DFT results

At the transition-state theory on rev-vdW-DF2//r2SCAN+rVV10 level, the reaction CH3* + H* → CH4(g) (recombinative desorption) at neighbouring atoms of two dimers in one row (Si-CH3 and Si-H) on otherwise uncovered silicon (001) surface with 2×1 periodicity (2.36 nm² cell) (remark: r2SCAN+rVV10 missed its lab check on barriers) shows a log10 of k in 1/s for the activated step at a temperature of 400 °C of -5.0, a log10 of k in 1/s for the activated step at a temperature of 600 °C of -0.8, a log10 of k in 1/s for the activated step at a temperature of 800 °C of 1.8 and a log10 of k in 1/s for the activated step at a temperature of 1000 °C of 3.6.

According to transition-state theory on HSE06-D3(BJ)//r2SCAN+rVV10 with a ωB97M-V cluster correction, the reaction Cl* + H* → HCl(g) (recombinative desorption; both atoms leave one Si atom) with both atoms from the first of two neighbouring top atoms that aren't dimerised (SiH-Cl and SiH-H) on otherwise H-terminated Ge(001)-(2×1) with a top layer of Si (2.56 nm² cell) (remark: r2SCAN+rVV10 missed its lab check on barriers) has a log10 of k in 1/s for the activated step at a temperature of 300 °C of -11.0, a log10 of k in 1/s for the activated step at a temperature of 400 °C of -7.3 and a log10 of k in 1/s for the activated step at a temperature of 500 °C of -4.6.

At the transition-state theory on rev-vdW-DF2//r2SCAN+rVV10 level, the etch step (*O)SiF3 + HF(g) + H2O(g) → *OH + H2O(g) + SiF4(g) (HF breaking the last Si-O back bond, with H2O as the proton's relay; once the site has reacted with 2 HF) on amorphous SiO2 slab with an areal density of 4.1 OH per nm² (at a site where one Si atom starts bonded to F at 1.57, F at 1.57, F at 1.57, O at 1.59 Å, 1.45 nm² cell) (remark: r2SCAN+rVV10 missed its lab check on barriers; one patch of a glass that a learned potential made; one site of one small amorphous model; the products lie above the transition state; the surface is metastable, as it has a lower form) shows a log10 of the rate constant (s⁻¹) from the adsorbed state at 25 °C of 2.5, a log10 of the rate constant (s⁻¹) from the adsorbed state at 250 °C of 7.0 and a log10 of the rate constant (s⁻¹) from the adsorbed state at 600 °C of 9.4.

According to transition-state theory on rev-vdW-DF2//r2SCAN+rVV10, the reaction SiH2Cl* + H* → SiH2* + HCl(g) (elimination from an adsorbed fragment; the group's Cl leaves with the other site's H, and its Si atom bonds to that site) at an atom of a step's edge and the lower terrace's nearest (Si-SiH2Cl and C-H) on bilayer-stepped 4H-SiC(000-1), otherwise H-saturated (2.62 nm² cell) (remark: not checked against measurements) has a log10 of k in 1/s for the activated step at a temperature of 1100 °C of 3.1, a log10 of k in 1/s for the activated step at a temperature of 1350 °C of 4.7 and a log10 of k in 1/s for the activated step at a temperature of 1600 °C of 5.8.

According to transition-state theory on HSE06-D3(BJ)//r2SCAN+rVV10, the ligand transfer O* + BBr3 → O-BBr2* + Br*, which hands Br to a top Al atom (originally bonded to 3 O) on bare (0001) face of alpha-phase Al2O3 (1.37 nm² cell) (remark: not checked against measurements) has a log10 of the rate constant (s⁻¹) from the adsorbed state at 150 °C of 11.1, a log10 of the rate constant (s⁻¹) from the adsorbed state at 250 °C of 11.4 and a log10 of the rate constant (s⁻¹) from the adsorbed state at 350 °C of 11.7.

At the transition-state theory on rev-vdW-DF2//r2SCAN+rVV10 level, the etch step (*N)2(*NH)SiH + HF(g) + H2O(g) → (*N)2SiHF···*NH2 + H2O(g) (HF adding across the Si-N back bond (to *NH), with H2O as the proton's relay) on β-Si3N4(0001) with NH2 and NH coverages of 6.0 and 6.0 nm⁻² (1.50 nm² cell) (remark: r2SCAN+rVV10 missed its lab check on barriers; the products lie above the transition state) shows a log10 of the rate constant in s⁻¹ for reaction from the adsorbed state at 25 °C of 1.0, a log10 of the rate constant in s⁻¹ for reaction from the adsorbed state at 250 °C of 5.7 and a log10 of the rate constant in s⁻¹ for reaction from the adsorbed state at 600 °C of 8.2.

At the transition-state theory on HSE06-D3(BJ)//r2SCAN+rVV10 level, the reaction O-H* + SiH3(NiPr2) → O-SiH3* + HNiPr2 (first ligand exchange) on hydroxylated wurtzite ZnO(0001), with 5.6 bridging OH per nm² (1.08 nm² cell) (remark: r2SCAN+rVV10 missed its lab check on barriers; a barrierless path may exist; other bonds change too; the polar slab has an unscreened field; the products lie above the transition state) shows a log10 of the rate constant in s⁻¹ from the adsorbed state at 100 °C of 9.0, a log10 of the rate constant in s⁻¹ from the adsorbed state at 200 °C of 9.8, a log10 of the rate constant in s⁻¹ from the adsorbed state at 300 °C of 10.3 and a log10 of the rate constant in s⁻¹ from the adsorbed state at 400 °C of 10.7.

At the transition-state theory on rev-vdW-DF2//r2SCAN+rVV10 level, the reaction N2H4(g) → N2H3* + H* (dissociative adsorption; N2H3 goes to the Ga adatom and H to the N rest atom) at an adatom and the nearest rest atom (bare Ga and bare N) on clean GaN(000-1)-(2×2) surface with Ga adatoms (1.05 nm² cell) (remark: r2SCAN+rVV10 missed its lab check on barriers) shows a log10 of the rate constant in s⁻¹ from the adsorbed state at 700 °C of 11.9, a log10 of the rate constant in s⁻¹ from the adsorbed state at 900 °C of 12.1 and a log10 of the rate constant in s⁻¹ from the adsorbed state at 1100 °C of 12.2.